Calculated properties

HSE12s run on trigonal Au6GeBi2 [P-3], Mn_Bi defect, 1 of 6 replaced finished: electronic DOS in a window of about ±0.4 eV centered on the Fermi energy = 0.289 states/eV per atom, spin polarisation near the Fermi level = -0.22 %, total spin moment ms of the cell = 4.729 Bohr magnetons, largest on-site spin moment = 4.744 Bohr magnetons
DFT-LDA run on YRu4P2 [P42/mnm], Os substituting for Ru, 1 in 16 finished: electronic DOS in a window of about ±0.4 eV centered on the Fermi energy = 0.764 states/eV per atom